Formula, Symmetry, Method, Result
triclinic C6H18Cl4CoN2, P-1, r2SCAN+rVV10, mean Bader charge (N) -1.13 e; mean Bader charge (H) 0.18 e; mean Bader charge (Co) 1.15 e; mean Bader charge (C) 0.11 e; mean Bader charge (Cl) -0.69 e
orthorhombic MnNi2Ge3, Cmmm, r2SCAN, plasma frequency 4.05 eV; rms Fermi velocity 4.07 ×10⁵ m/s; resistivity times mean free path 13.8 ×10⁻¹⁶ Ω m²; lowest plasma frequency 2.24 eV; highest plasma frequency 6.04 eV; resistivity times mean free path along best axis 6.88 ×10⁻¹⁶ Ω m²
tetragonal CaIn8, I4/mmm, r2SCAN, permittivity at 633 nm (ε1) -40; permittivity at 633 nm (ε2) 24
orthorhombic Sr5Si2P6, Pbam, r2SCAN+rVV10, electron mass (along c) 0.15 m_e; electron mass (along b) 0.60 m_e; electron mass (along a) 0.83 m_e
orthorhombic K6GaP5, Pmmn, r2SCAN+rVV10, electron density of states mass 0.46 m_e; effective density of conduction states at 300 K 7.8e+18 per cm³; distance to the next conduction band 0.00 eV; hole mass 1.4 m_e; hole density of states mass 2.4 m_e; effective density of valence states at 300 K 9.1e+19 per cm³
orthorhombic Ag2InSbS4, Pmn21, r2SCAN+rVV10, field gradient Vzz (Ag) -4.45 ×10²¹ V/m²; field gradient's asymmetry (Ag) 0.86; field gradient Vzz (In) -8.36 ×10²¹ V/m²; field gradient's asymmetry (In) 0.30; quadrupole coupling size (In) 156 MHz; highest NQR line (In) 25.8 MHz
orthorhombic TaSe2S, Cmcm, r2SCAN+rVV10, states at the Fermi level per eV per atom of its element (Ta 5d) 0.30; states at the Fermi level per eV per atom of its element (Se 4p) 0.36; states at the Fermi level per eV per atom of its element (S 3p) 0.41
Na4Sc3CrTe8, R-3m, r2SCAN+rVV10, net magnetic moment 0.00 μB/atom
Y2NbPt9, P4/mmm, r2SCAN, mean Bader basin volume (Y) 12.2 Å³; mean Bader basin volume (Nb) 11.6 Å³; mean Bader basin volume (Pt) 18.2 Å³
tetragonal CaLa3Mg2, P4/mmm, r2SCAN, nearest neighbours (La–Mg) 3.41 Å; nearest neighbours (Ca–La) 3.85 Å
monoclinic Pd4AgBi, C2/m, r2SCAN, resistivity times mean free path along worst axis 17.1 ×10⁻¹⁶ Ω m²
orthorhombic CaScNi2Al4, Amm2, r2SCAN, mean interband ε2 from 800 to 2500 nm 30